Simulation summary

- interstitial O near the Si(001)/SiO2 interface, d = 0.4 Å into Si from interface 1, 2-fold Si coordination for q = +2, 2-fold for q = -2: hybrid DFT (HSE06) (remark: one site in one model; its rebonding leaves an atom further out short of a bond) net spin moment (charge state -1) 1 μB, length of the O atom's shortest bond, to Si (charge state -1) 1.592 Å, intrinsic atomic orbital (IAO) charge of the O atom (charge state -1) -0.93 e, largest Hirshfeld spin of one atom, on Si (charge state -1) 0.51 μB
- Al on Ga's site near the interface of Al2O3 on GaN(0001), 6.1 Å into the GaN from interface 1, the Ga face, (0001), of GaN against Al2O3, at a site bonded to 4 N: hybrid DFT (HSE06) (remark: one site in one model) net spin moment (charge state 0) 0.00 μB, length of the Al atom's shortest bond, to N (charge state 0) 1.895 Å, intrinsic atomic orbital (IAO) charge of the Al atom (charge state 0) 1.09 e
- near-interface Si vacancy at nitrided SiO2 on the polar faces of 4H-SiC, 6.4 Å into the 4H-SiC from interface 2, the C face, (000-1), of 4H-SiC against nitrided SiO2, at a site bonded to 4 C: hybrid DFT (HSE06) (remark: one site in one model) net spin moment (charge state -4) 0.00 μB, shortest distance across the vacancy, C-C (charge state -4) 3.37 Å
- an O vacancy with added NH near the interface of orthorhombic Hf0.5Zr0.5O2(100) on amorphous SiO2, 0.3 Å into the orthorhombic Hf0.5Zr0.5O2 from interface 1: hybrid DFT (HSE06) (remark: one site in one model; the passivant doesn't stay bonded at the defect; its depth differs with its charge) net spin moment (charge state +6) 0.00 μB